First-principles data

[HISS] monoclinic hafnium(IV) oxide (P2_1/c, no. 14), (H_{i} + Mg_{Hf}) complex, spin state with total moment 0 μB for defect charge +1 and 1 μB for defect charge 0 (remark: one charge is never the lowest (negative U)): generalized coordinate change ΔQ, charge states +1/0 = 4.62 amu^½ Å, max. atomic displacement, +1/0 = 0.72 Å